First-principles data

At the r²SCAN ΔSCF on r²SCAN+rVV10 geometries level, an O atom (bonded to S, and to Ru of the surface; one of 2 alike) of intact adsorbed SO2 on bare Ru(0001) (coverage 0.99 per nm²) (remark: not checked against measurements) shows a core-level O 1s binding-energy shift (relative to O bonded to S in gaseous SO2, after adding the adsorbate-free surface's work function) of -4.60 eV, an initial-state part of the O 1s shift (relative to O bonded to S in gaseous SO2, after adding the adsorbate-free surface's work function) of -0.61 eV and a final-state (screening) part of the O 1s shift (relative to O bonded to S in gaseous SO2, after adding the adsorbate-free surface's work function) of -3.99 eV.